DFT results

[hybrid DFT (HSE06)] SnSi2N4 (Cc), O substituting for N (site 2 of 4), 1 in 16: ΔE_sub = -1.0 eV
[TM] KLi6BiO6 (R-3m), Sn substituting for Bi, 1 in 4 (remark: doubtful: it includes the strain energy of another functional's geometry): ΔE_sub = -0.6 eV
[DFT (r2SCAN)] YWC2 (#62), B(C) defect (next to 2 W), on 1 of 16 sublattice sites: ΔE_sub = 0.6 eV
[r2SCAN+rVV10] MoNiAl10 (#148), Pd(Ni) defect, on 1 of 4 sublattice sites: ΔE_sub = -0.7 eV
[GAM] La3Co2Ni4 (C2/m), Y substituting for La (site 2 of 2), 1 in 9 (remark: doubtful: it includes the strain energy of another functional's geometry): ΔE_sub = -0.1 eV
[DFT (LDA)] TlCuS (#129), N(S) defect, on 1 of 8 sublattice sites (remark: doubtful: it includes the strain energy of another functional's geometry): ΔE_sub = 2.5 eV
[hybrid DFT (HSE06)] Ti5Ge3 (#193), Ru(Ge) defect, on 1 of 12 sublattice sites: ΔE_sub = 1.6 eV
[PET-OMat-S (machine-learned potential)] Mg4PbP2As2 (#123), Ge(As) defect (4-fold site), on 1 of 8 sublattice sites: ΔE_sub = 0.2 eV